We ran r2SCAN on the Mössbauer hyperfine parameters of 155Gd in La3Gd5O12 in I2_12_12_1 and found that its average Mössbauer isomer shift (IS) referenced to a source in a matrix of SmPd3 is 0.50 mm/s.